First-principles data

1. bare Cu(111) vs. β-Si3N4(0001) (6.0 nm⁻² OH, 6.0 nm⁻² NH), initial uptake of tetrakis(tert-butoxo)hafnium with no inhibitor, precursor pressure at the surface 10 Pa: transition-state theory on optB88-vdW//r²SCAN+rVV10 (no better than guessing on published processes) (remark: r2SCAN+rVV10 missed its lab check on sticking probabilities; first steps on ideal surfaces, not a film's selectivity; the limits are for a further step that takes 1 s or no time; the slab has a lower form; this approach missed its lab check on selectivity) lower bound of log10 of the Cu(111)-to-hydroxylated-Si3N4 uptake-rate ratio at 250 °C -2.0, lower bound of log10 of the Cu(111)-to-hydroxylated-Si3N4 uptake-rate ratio at 350 °C -3.1, upper-bound estimate of the decadic logarithm of the uptake-rate ratio of Cu(111) to hydroxylated Si3N4 at 250 °C 1.0, upper-bound estimate of the decadic logarithm of the uptake-rate ratio of Cu(111) to hydroxylated Si3N4 at 350 °C 1.3